{"formula": "diamond cubic Si", "sg": "No. 227", "case": "Ge at a substitutional site paired with N at a substitutional site, net magnetization 0 μB (q = +1), 1 μB (q = 0)", "xc": "r²SCAN", "remark": "the carrier changes its orbital on the way; such barriers missed their lab check, and real ones can be far lower", "classical barrier for hole capture at charge state 0 (configuration-coordinate diagram) [eV]": 0.05}
{"formula": "m-HfO2", "case": "N substitutional on O paired with a N substitutional on O, first O site 3-coordinate by Hf, mean 2.08 Å, second O site 3-coordinate by Hf, mean 2.08 Å, spin-only moments 0 μB (charge 0) and 1 μB (charge -1), charge -1 in a higher-lying local minimum", "xc": "HSE", "remark": "it has rearranged away from the named sites; one charge is never the lowest (negative U); such barriers missed their lab check, and real ones can be far lower", "classical electron capture barrier at charge 0 from the configuration coordinate diagram [eV]": 0.03, "Marcus barrier for electron capture in charge state 0 [eV]": 0.04}